We ran HSE06 hybrid DFT on Y<sub>11</sub>AgNb<sub>3</sub>ReO<sub>28</sub> (P1) and found that its atomic volume is 13.3 Å³ per atom.
When Rb2KZr2I7 (C2/c) is calculated with r2SCAN+rVV10, the shear elastic modulus is 9 GPa and the tensile modulus is 23 GPa.